[DFT (PBEsol)] rhombohedral Ir2PtGe4 (space group R-3m): volume = 16.8 Å^3/atom
[r2SCAN meta-GGA] monoclinic SnGe4C (space group Cm): formation energy per atom = 0.38 eV/atom
[r²SCAN+SOC] trigonal VTaHf5C3 (space group P3m1): N(E) within ~0.2 eV of E_F = 0.401 states/eV per atom, largest local spin magnetic moment μ_spin = 2.060 Bohr magnetons, highest atom-resolved orbital moment m_L in absolute value = 0.048 Bohr magnetons
[HSE06 hybrid DFT] tetragonal CoFeMn2C4 (space group I-4), -2.4% strain applied along the [001] axis: N(E) within ~0.2 eV of E_F = 0.242 states/eV per atom, spin polarisation in the vicinity of the Fermi level = 16.78 %, largest local spin magnetic moment μ_spin = 2.840 Bohr magnetons